Simulation summary

diffusion of the pair of substitutional Cl and a vacancy on Si sites along the (112)[1-10] symmetric tilt grain boundary in C11b WSi2
functional: RPBE
remark: not checked against measurements
migration barrier (along [1-10]): 1.80 eV
migration barrier (along [11-1]): 2.70 eV
migration barrier in the easiest direction minus the bulk's: 0.44 eV
migration barrier in the easiest direction minus the bulk's, plus the segregation energy: -1.79 eV

interstitial O atom in the vicinity of the a-SiO2/a-InGaZnO4 interface, 1.8 Å into the amorphous InGaZnO4 from interface 1, bonded to 1 In + 1 Si + 1 Zn at charge +2, bonded to 1 In + 1 Si + 1 Zn at charge -2
functional: r²SCAN
remark: one site in one model; the defect moves or rebonds away from this site; not converged with the cell's size; its depth differs with its charge; the same calculation in HSE06 missed its lab check
effective correlation energy U (charge +1): 0.68 eV